Simulation summary

cuprite-type Ag2O (space group Pn-3m) by GW (G0W0@PBE) → calculated minimum vertical band gap 1.009 eV [experimental value: band gap = 1.2 eV (approximate value)]